With HSE12s, we obtain for neutral argon in an interstitial position (Ar_i) in LaRhGa6 (P4/mmm) (32 atoms/cell) an electronic DOS in a window of about ±0.4 eV centered on the Fermi energy of 0.240 states/eV per atom.
With DFT-PBEsol, we obtain for CuInCl4 (I-4) a formation energy per atom of -0.88 eV/atom.
With DFT-r2SCAN, we obtain for a (110) slab of ordered Hf0.5Ti1.5CN (P4mm) (film thickness 10.9 Å) a mean nearest-neighbor separation of 2.086 Å, a geometric slab thickness excluding atomic radii of 9.025 Å and a shortest interatomic distance of 1.975 Å.
With DFT-r2SCAN, we obtain for a (11-20) slab of VHfNbC3 (P3m1) (film thickness 7.8 Å) a mean nearest-neighbor separation of 2.076 Å, a geometric slab thickness excluding atomic radii of 6.362 Å and a shortest interatomic distance of 1.914 Å.